Computed values

| crystal | symmetry | case | method | surface energy γ [J/m2] |
|---|---|---|---|---|
| TlO(OH) | Pnma | (100) surface | r²SCAN | 0.5 |
| Ba3Nb5O15 | P4/mbm | (110) surface | r²SCAN | 1.0 |